Calculations on R-3m YOF(0001) on Fdd2 PtF4(110) with r2SCAN+rVV10 yield a work per unit area to separate the interface into two free surfaces of 0.61 J/m^2, a shortest nearest-neighbour distance across the interface of 2.00 Å and an interface dipole barrier of -1.83 eV.
Calculations on Immm RbO(011) on Pnma CuSbS2(001) with r2SCAN+rVV10 yield a work per unit area to separate the interface into two free surfaces of 0.51 J/m^2, a shortest nearest-neighbour distance across the interface of 3.27 Å and an interface dipole barrier of -3.45 eV.
With r2SCAN+rVV10, we obtain for ZrSi2 (021)/Mg2Sn (111) (remark: this method failed a lab check: work of separation) a work per unit area to separate the interface into two free surfaces of 1.09 J/m^2.
With r2SCAN+rVV10, we obtain for CuAl2 (110)/CaO2 (001) (remark: this method failed a lab check: work of separation) a work per unit area to separate the interface into two free surfaces of 7.71 J/m^2.
Calculations on P-3m1 PtSe2(0001) on P21/c ZrO2(110) with r2SCAN+rVV10 (remark: this method failed a lab check: work of separation) yield a work per unit area to separate the interface into two free surfaces of 0.46 J/m^2.
With r2SCAN+rVV10, we obtain for MoP (10-11)/Ti3O (0001) a work per unit area to separate the interface into two free surfaces of 4.72 J/m^2, a shortest nearest-neighbour distance across the interface of 2.45 Å and a work function difference (MoP minus Ti3O) of 0.03 eV.
With r2SCAN+rVV10, we obtain for a film of Al3Sc (111) on B-terminated aluminium diboride-structured ScB2 (0001) a reversible work per unit area to separate the interface into two free surfaces of 4.05 J/m^2, a W_adh (upper limit 2 × metal surface energy) of 3.00 J/m^2, an equilibrium contact angle of 0 ° and an interlayer distance at the interface of 1.83 Å.
With r2SCAN+rVV10, we obtain for VRh3 (110)/HoNiSb (110) (remark: this method failed a lab check: work of separation) a work per unit area to separate the interface into two free surfaces of 3.59 J/m^2.
With r2SCAN+rVV10, we obtain for Ta4AlC3 (0001)/BP (111)B (remark: this method failed a lab check: work of separation) a work per unit area to separate the interface into two free surfaces of 4.10 J/m^2.
With r2SCAN+rVV10, we obtain for Cmc21 SrBi2Ta2O9(100) on P4/nmm BiOCl(001) a work per unit area to separate the interface into two free surfaces of 0.42 J/m^2, a shortest nearest-neighbour distance across the interface of 2.90 Å and an interface dipole barrier of 0.63 eV.
Calculations on CuZn(110) on Mo-ended SrMoO3(001) (cubic perovskite structure) with r2SCAN+rVV10 yield a reversible work per unit area to separate the interface into two free surfaces of 1.58 J/m^2, a W_adh (upper limit 2 × metal surface energy) of 1.58 J/m^2, an equilibrium contact angle of 91 ° and an interlayer distance at the interface of 2.42 Å.
Calculations on Cmce Ga(100) on P63mc MgTe(10-10) with r2SCAN+rVV10 (remark: this method failed a lab check: work of separation) yield a work per unit area to separate the interface into two free surfaces of 0.59 J/m^2.
Calculations on AlInP2 (100) [zincblende (110)]/AlGa3N4 (010) [wurtzite (11-20)] with r2SCAN+rVV10 yield a work per unit area to separate the interface into two free surfaces of 1.58 J/m^2, a shortest nearest-neighbour distance across the interface of 1.80 Å and an interface dipole barrier of 0.62 eV.
With r2SCAN+rVV10, we obtain for ScAl3 (111)/Bi2Se3 (0001) (remark: this method failed a lab check: work of separation) a work per unit area to separate the interface into two free surfaces of 0.71 J/m^2.
Calculations on NbTe4 (100)/LaPd3 (100) with r2SCAN+rVV10 yield a work per unit area to separate the interface into two free surfaces of 1.87 J/m^2, a shortest nearest-neighbour distance across the interface of 2.59 Å and a work function difference (NbTe4 minus LaPd3) of 0.11 eV.
With r2SCAN+rVV10, we obtain for Fm-3m GeTe(100) on Pnma SrCaGe(100) a work per unit area to separate the interface into two free surfaces of 1.11 J/m^2, a shortest nearest-neighbour distance across the interface of 2.36 Å and an interface dipole barrier of 2.00 eV.
Calculations on Sb2Te3 (0001)/Bi2Se3O10 (11-1) with r2SCAN+rVV10 yield a work per unit area to separate the interface into two free surfaces of 0.21 J/m^2, a shortest nearest-neighbour distance across the interface of 2.94 Å and an interface dipole barrier of -0.17 eV.
With r2SCAN+rVV10, we obtain for TbNiSb (100)/ScN (100) a work per unit area to separate the interface into two free surfaces of 1.31 J/m^2, a shortest nearest-neighbour distance across the interface of 1.86 Å and an interface dipole barrier of 0.29 eV.
Calculations on F-43m GaAs(110) on C2/c ZrMo2O8(001) with r2SCAN+rVV10 yield a work per unit area to separate the interface into two free surfaces of 0.55 J/m^2, a shortest nearest-neighbour distance across the interface of 2.09 Å and an interface dipole barrier of 0.08 eV.
Calculations on Pm-3m ErMg(111) on P63/mmc Ti3SiC2(0001) with r2SCAN+rVV10 yield a work per unit area to separate the interface into two free surfaces of 4.26 J/m^2, a shortest nearest-neighbour distance across the interface of 2.72 Å and a work function difference (ErMg minus Ti3SiC2) of -2.19 eV.
With r2SCAN+rVV10, we obtain for P21/m MoTe2(001) on Imma Zn2SnO4(101) [spinel (111)] (remark: this method failed a lab check: work of separation) a work per unit area to separate the interface into two free surfaces of 0.79 J/m^2.
Calculations on a film of Bi (0001) on orthorhombic perovskite-structured LaScO3 (100) with r2SCAN+rVV10 (remark: this method failed a lab check: a work of adhesion's change between two substrates) yield a reversible work per unit area to separate the interface into two free surfaces of 0.42 J/m^2, a W_adh (upper limit 2 × metal surface energy) of 0.42 J/m^2 and an equilibrium contact angle of 70 °.
Calculations on P63/mmc Hf2S(0001) on Pm-3m ZrIr3(111) with r2SCAN+rVV10 yield a work per unit area to separate the interface into two free surfaces of 5.61 J/m^2, a shortest nearest-neighbour distance across the interface of 2.68 Å and a work function difference (Hf2S minus ZrIr3) of -0.12 eV.
Calculations on Nb2Se9 (001)/TiCoSb (100) with r2SCAN+rVV10 yield a work per unit area to separate the interface into two free surfaces of 2.39 J/m^2, a shortest nearest-neighbour distance across the interface of 2.33 Å and an interface dipole barrier of 1.14 eV.